compound & symmetry & system & method & remark & shortest As–O bond length, q = -4 [Å] & As displacement from the ideal lattice site, charge state -4 [Å] \\
\hline
cubic Y2O3 & Ia-3 & As on Y's site, on the 8a site with 6 O neighbours at a mean 2.28 Å & DD-RSH-CAM & this charge state isn't settled & 2.13 & 1.28 \\